Calculated properties

## tetragonal ordered ZrSe$_{0.25}$S$_{0.75}$ (space group I4mm, no. 107)
GFN1-xTB (tight binding) results
volume: 20.5 Å³/atom

## monoclinic Zr$_{3}$S$_{3}$Se$_{2}$Te (space group Cm, no. 8)
r2SCAN+D3(BJ) results
shortest distance from Se to its first shell of neighbours: 2.662 Å
longest distance from Se to its first shell of neighbours: 2.717 Å

## orthorhombic AgCu$_{2}$AsSe$_{4}$ (space group Pmn2$_{1}$, no. 31)
r2SCAN results
remark: without LO-TO splitting
highest zone-center phonon frequency: 248 cm-1

## orthorhombic ordered AlP$_{0.5}$As$_{0.25}$Sb$_{0.25}$ (space group Pmm2, no. 25)
GFN1-xTB (tight binding) results
bulk modulus: 70 GPa

## tetragonal MoAu$_{2}$Cu (space group P4mm, no. 99)
WC results
density of states within about 0.2 eV of the Fermi level: 0.555 states/eV per atom

## monoclinic Na$_{4}$H$_{2}$O$_{2}$BrCl (space group Pm, no. 6), -2% uniaxial strain along [010]
PBEsol results
remark: without LO-TO splitting
highest zone-center phonon frequency: 3616 cm-1

## Li2GaRhO4 (space group P2/m)
SevenNet-0 (machine-learned potential) results
lowest optical phonon at the zone centre (negative if imaginary): 118.1 cm⁻¹

## cubic Sr$_{3}$PbO$_{4}$ (space group Pm$\bar{3}$m, no. 221)
SCAN results
calculated band gap: 1.74 eV

## orthorhombic Zn$_{3}$Se$_{2}$Te (space group Imm2, no. 44)
r2SCAN results
lowest optical phonon at the zone centre (negative if imaginary): 61.13 cm⁻¹
mean lattice thermal conductivity at 300 K: 12.02 W/(m K)
mean lattice thermal conductivity at 300 K with a single isotope of each element: 12.57 W/(m K)

## SrAl4O7 (space group C2/c), +1% biaxial strain in the (001) plane
PBEsol results
remark: without LO-TO splitting
highest zone-center phonon frequency: 924 cm-1

## monoclinic ordered PbS$_{0.25}$Se$_{0.5}$Te$_{0.25}$ (space group P2/m, no. 10), +0.8% biaxial strain in the (001) plane
BEEF-vdW results
energy relative to the unstrained cell: 0.763 meV/atom
mean in-plane stress, positive in tension: 0.502 GPa

## orthorhombic ordered Mg$_{0.25}$Zn$_{0.25}$Cd$_{0.5}$Te (space group Amm2, no. 38)
r2SCAN results
mean electron effective mass: 0.12 m_e